Simulation summary

AuCrS₂ (P6₃/mmc) | r2SCAN | theoretical smallest valence-to-conduction band separation at the same k-point 1.81 eV
CsAl(CN₂)₂ (I4/mcm) | HSE06 | theoretical smallest valence-to-conduction band separation at the same k-point 4.88 eV
Th₂N₂S (P3̄m1) | HSE06 | theoretical smallest valence-to-conduction band separation at the same k-point 2.62 eV
SiB₂O₅ (P2₁) | PBE | theoretical smallest valence-to-conduction band separation at the same k-point 6.60 eV
Na₂HfF₆ (sodium hexafluorohafnate) (P6̄2m) | HSE06 | theoretical smallest valence-to-conduction band separation at the same k-point 9.89 eV
Na₂AgCd₂O₂F₃ (I4mm) | HSE06 | theoretical smallest valence-to-conduction band separation at the same k-point 2.55 eV
K₂TlScF₆ (F4̄3m) | r2SCAN0 | theoretical smallest valence-to-conduction band separation at the same k-point 8.01 eV | mass density 4.08 g/cm3 | formation energy with respect to competing phases 35 meV per atom
Ca₄SbAsO (P4/nmm) | r2SCAN+rVV10 | theoretical smallest valence-to-conduction band separation at the same k-point 1.38 eV